Simulation summary

## dissociative electron attachment to gas-phase IrBr<sub>2</sub> yielding Br⁻ and IrBr
ωB97M-V//ωB97X-D3(BJ) results
remark: not checked against measurements
thermodynamic threshold (T = 0 K): 0.04 eV

## tetragonal hafnium oxide (HfO<sub>2</sub>) (space group P4<sub>2</sub>/nmc), substitutional Nb impurity at the Hf site (NbHf)
r²SCAN with HSE06 band edges results
remark: less sure for a partly filled d or f shell; the host's gap may be too narrow; this method missed its lab check
E(0/+) - E<sub>VBM</sub>: 4.13 eV
E<sub>CBM</sub> - E(0/+): 2.24 eV
E(−/0) - E<sub>VBM</sub>: 4.53 eV
E<sub>CBM</sub> - E(−/0): 1.83 eV

## AlP (space group F-43m), As on P's site at the intrinsic stacking fault on (111), charge 0, relative to its site in the bulk
HSE06 on r²SCAN geometries (VASP) results
remark: not checked against measurements
site energy at 0.4 Å from the fault center toward the anion face (hexagonal stacking): -0.004 eV
segregation energy in a hexagonally stacked layer 2.8 Å from the fault centre towards the cation face: -0.003 eV

## wurtzite ZnO containing 66.7 at.% magnesium relative to total cations, fully relaxed, single Mg<sub>32</sub>Zn<sub>16</sub>O<sub>48</sub> SQS
HSE06 results
remark: not checked against measurements
squared thickness-mode coupling factor k_t²: 17.5 %

## one adsorbed Rh atom at an A-type step (square, {100}-like step face) on Rh(111)
PBEsol results
remark: the same calculation in r2SCAN+rVV10 missed its lab check on barriers
upper-terrace diffusion barrier (hopping): 0.170 eV
E<sub>d</sub> for hopping along the lower side of the step edge: 0.783 eV
step-descent barrier by hopping, from the upper step edge: 0.757 eV
Ehrlich–Schwoebel barrier for hopping (step-descent saddle energy minus terrace saddle energy): 0.551 eV
descent saddle-point energy for the exchange mechanism, relative to the upper-edge adsorption site: 0.450 eV
Schwoebel barrier for exchange at the step edge (descent saddle less terrace saddle): 0.244 eV

## adlayer of NH<sub>3</sub> on the Al termination of RuAl(100), slab area 1.07 × 10⁻¹⁴ cm² per cell
harmonic free energies on RPBE//rev-vdW-DF2 results
remark: not checked against measurements; rough, and ignores reactions
thermodynamic equilibrium coverage (T = 200 °C, p = 10 Pa NH<sub>3</sub>): 0.0 per nm²
thermodynamic equilibrium coverage (T = 300 °C, p = 10 Pa NH<sub>3</sub>): 0.0 per nm²
thermodynamic equilibrium coverage (T = 400 °C, p = 10 Pa NH<sub>3</sub>): 0.0 per nm²

## glassy phosphosilicate network of composition Si<sub>32</sub>P<sub>4</sub>O<sub>74</sub> with 0.125 P atoms per Si, reaction P=O + NH3 → P(NH2)-OH of one molecule with one P=O bond, at one 1.45 Å bond picked as typical, with the attacked P bonded to 4 O, and the double bond's O to 1 P
rev-vdW-DF2 on r²SCAN+rVV10 geometries results
remark: the same calculation in r2SCAN+rVV10 missed its lab check on reaction energies; the glass is a bond-switching model; other bonds change too
ΔE<sub>rxn</sub> (vs. free molecule + empty glass, negative = favourable): 0.47 eV

## the aqueous cleavage of the Si-N bond of Si(NH2)(OH)2-NHSiH3 (a cluster model of silicon nitride) by F⁻, 3 further explicit waters, etchant at 1 mol/L, an alternative to the lowest path found, associative path
ωB97M-V/C-PCM//B3LYP-D4 results
remark: this method missed its lab check; ωB97M-V's Si-N barriers are far below those from measured etch rates
Gibbs energy of activation at 25 °C taken as the largest increase from the reactants or any preceding minimum: 76.2 kJ/mol

## NbCl<sub>5</sub> on mono-H-terminated Si(100)-(2×1), both dimer atoms carrying one H each, molecular adsorption, coverage 0.85 nm⁻²
r²SCAN+rVV10 results
remark: not checked against measurements
ΔE<sub>ads</sub> (negative means binding): -0.73 eV

## surface step CH<sub>2</sub>CHC(O)CHCHCHC* + O* → CH<sub>2</sub>CHC(O)CHCCHC* + OH* on the (111) face of nickel
harmonic transition-state theory on optB88-vdW//rev-vdW-DF2 results
remark: the same calculation in rev-vdW-DF2 missed its lab check on barriers
log10 of the reverse rate coefficient in s⁻¹ per surface site at 300 °C, for unit coverages of the reacting species: 4.0

## 2H-MoS<sub>2</sub>, substitutional Na impurity at the Mo site (NaMo), μ<sub>i</sub> = μ<sub>i</sub>(pure element) for every species
rev-vdW-DF2 with HSE06 band edges results
remark: not checked against measurements
E<sub>form</sub> (E<sub>F</sub> at midgap): 5.06 eV
favored charge state for the Fermi level at the gap center: -1 e

## gaseous MgClBr⁻, doublet, anion of: bromochloromagnesium
ωB97X-D3(BJ) results
Mg–Cl separation: 2.298 Å
Mg–Br separation: 2.466 Å
bromine–magnesium–chlorine angle: 117 degrees

## a-In–Ga–Zn–O with cation ratio In:Ga:Zn = 1:2:1, O atom (neighbours Ga at 1.84 Å (which has 4 O), Ga at 1.92 Å (4 O), Zn at 2.02 Å (4 O); 2.56 Å from the defect) at interstitial H (charge 0; as H on metal; nearest metals Zn at 1.7 Å, Ga at 2.5 Å, Ga at 2.8 Å, Ga at 2.9 Å and In at 2.9 Å)
r2SCAN results
remark: a learned potential made the glass; this form is never the stable one in HSE06
s-orbital spin population in the atom's PAW sphere: 0.003 electrons
p-projected spin density integrated over the atomic PAW sphere: 0.053 electrons

## gas-phase formation of Al(CH<sub>3</sub>O)(CH<sub>3</sub>)<sub>2</sub> and CH<sub>4</sub> from Al(CH<sub>3</sub>)<sub>3</sub> and CH<sub>3</sub>OH by protonolysis
ωB97M-V//ωB97X-D3(BJ) results
Δ<sub>r</sub>H(298 K): -145.6 kJ/mol
Gibbs free energy change for the reaction at 100 °C and 1 bar: -138.1 kJ/mol
Gibbs free energy change for the reaction at 200 °C and 1 bar: -136.0 kJ/mol
Gibbs free energy change for the reaction at 300 °C and 1 bar: -133.7 kJ/mol
Gibbs free energy change for the reaction at 400 °C and 1 bar: -131.4 kJ/mol

## amorphous gallium zinc oxide with an atomic Ga:Zn ratio of 5:1, O atom (bonded to 2 Ga and 1 Zn; 2.46 Å from the defect) at interstitial H (charge -1; as H on metal; nearest metals Ga at 1.7 Å, Ga at 2.0 Å, Ga at 2.5 Å, Zn at 2.9 Å and Ga at 3.1 Å)
r2SCAN results
remark: not checked against measurements; a learned potential made the glass; usually not the lowest form at this charge; without the cell's charged background, about 0.2 eV higher per unit of positive charge; with the core hole its sign may differ
O 1s XPS binding energy shift (initial-state approximation) referenced to the mean of all O sites in the defect-free film: 0.04 eV
O 1s binding energy shift in the initial-state approximation, relative to the same atom without the defect: -0.31 eV

## InGaZnO<sub>4</sub> (amorphous, quench rate = 3 K/ps), Zn atom (bonded to 4 O; to 5 O without the defect; 3.12 Å from the defect) at interstitial H (charge -1; as a hydroxyl; nearest metals Ga at 2.6 Å, Ga at 2.6 Å, Zn at 3.1 Å, Zn at 3.1 Å and Zn at 3.2 Å)
r2SCAN results
remark: not checked against measurements; a learned potential made the glass; metals trap two of the electrons, and in HSE06 such forms are almost never as stable as charge +1; includes a lasting rearrangement of the glass; without the cell's charged background, about 0.2 eV higher per unit of positive charge; with the core hole its sign may differ
Zn 1s XPS binding energy shift (initial-state approximation) referenced to the mean of all Zn sites in the defect-free film: 0.29 eV
Zn 1s binding energy shift in the initial-state approximation, relative to the same atom without the defect: 0.31 eV

## bixbyite In<sub>2</sub>O<sub>3</sub> (space group Ia-3), substitutional P impurity at the In site (PIn), charge +2, on the In site with 6 O at 2.13 to 2.23 Å, atom: O with 1 P at 1.56 Å, 1.6 Å from the defect
r²SCAN ΔSCF results
remark: such values missed their lab check
O 1s binding energy shift with respect to the pristine bulk: 1.87 eV
initial-state O 1s binding-energy shift with respect to the pristine crystal: 1.16 eV
core-hole screening component of the oxygen 1s XPS chemical shift vs. the defect-free crystal: 0.71 eV

## wurtzite-structure AlN containing 25 at.% magnesium and 25 at.% germanium relative to total cations, fully relaxed, single Al<sub>24</sub>Mg<sub>12</sub>Ge<sub>12</sub>N<sub>48</sub> SQS
PBEsol results
remark: the same calculation in r2SCAN+rVV10 missed its lab check
squared thickness-mode coupling factor k_t²: 5.8 %

## intermediate 2 of the aqueous SiH(GeH<sub>3</sub>)(OH)-GeH<sub>3</sub> + HF reaction (Si-Ge bond breaking, cluster model of SiGe), 3 further explicit waters, etchant at 1 mol/L, associative path; at this point: with the bond broken and a new group on the center
B3LYP-D4/C-PCM results
distance between the central Si and the leaving Ge: 4.516 Å
new Si–F bond length: 1.644 Å
angle between the newly formed bond and the leaving-group bond: 96 degrees

## Cu (space group Fm-3m), in tension along [100], other stresses relaxed
r2SCAN results
remark: past the first instability in r2SCAN
lowest phonon frequency at 10% tensile strain (small-supercell wavevectors, translational modes excluded, negative if imaginary): 2.18 THz
lowest phonon frequency at 15% tensile strain (small-supercell wavevectors, translational modes excluded, negative if imaginary): 1.21 THz
lowest phonon frequency at 22.5% tensile strain (small-supercell wavevectors, translational modes excluded, negative if imaginary): -1.49 THz
lowest phonon frequency at 30% tensile strain (small-supercell wavevectors, translational modes excluded, negative if imaginary): -2.19 THz

## Cl-covered Ir(111) at a coverage of 7.9 Cl atoms/nm², starting from the clean surface, periodic surface cell, 0.76 nm² in area
r²SCAN+rVV10 results
average Bader charge of added Cl at an fcc hollow site, bonded to 3 Ir: -0.28 e
⟨d(Cl–Ir)⟩ for added Cl with 3-fold Ir coordination in an fcc hollow: 2.445 Å

## bare Ru(0001), HfCl4 adsorbed on a full inhibitor layer of diethyl disulfide (bound by Et2S2 → 2 C2H5S*; 2.5 per nm²), less one molecule per cell,, 1.57 nm² cell, gas at 10 Pa
transition-state theory on rev-vdW-DF2//r²SCAN+rVV10 results
remark: not checked against measurements; with estimated vibrations
log10 of the equilibrium fractional coverage of the molecular (non-dissociated) precursor state at 250 °C, ignoring its reactions: 0.0

## cubic Ag (space group Fm-3m), vanadium replacing silver at the intrinsic stacking fault on the (111) plane
r2SCAN results
remark: this method missed its lab check
Δγ per 1% of sites (dilute random solution estimate): 1.4 mJ/m²

## a-SiO<sub>2</sub> (4.1 OH/nm²), (1-ethyl-1,4-cyclohexadiene)(ethylbenzene)ruthenium adsorbed on a full inhibitor layer of butylphosphonic acid (bound by BuPO3H2 + OH* → PC4H10O3* + H2O; 3.4 per nm²), less one molecule per cell,, 1.45 nm² of surface per supercell
transition-state theory on rev-vdW-DF2//r²SCAN+rVV10 results
remark: not checked against measurements; one patch of a glass that a learned potential made; the slab has a lower form; with estimated vibrations
Arrhenius parameter E<sub>a</sub> of molecular desorption at 250 °C: 0.78 eV
lg(k<sub>des</sub>/s⁻¹), molecular desorption, T = 150 °C: 9.8
lg(k<sub>des</sub>/s⁻¹), molecular desorption, T = 250 °C: 11.6
lg(k<sub>des</sub>/s⁻¹), molecular desorption, T = 350 °C: 12.8